Simulation summary

Q: What does r²SCAN give for Sr4Ni3PdSe8 [C2/m]?
A: The heat of formation is -1.23 eV per atom.

Q: What does r²SCAN give for SrRu2O6 [P-31m]?
A: The heat of formation is -1.62 eV per atom.

Task: estimate the rVV10 result for a 2D sheet of AlBiSe [P21/m] (1-layer).
Answer: heat of formation -0.31 eV per atom

Task: estimate the r²SCAN result for Pb4SnSSe4 [R3m].
Answer: heat of formation -0.62 eV per atom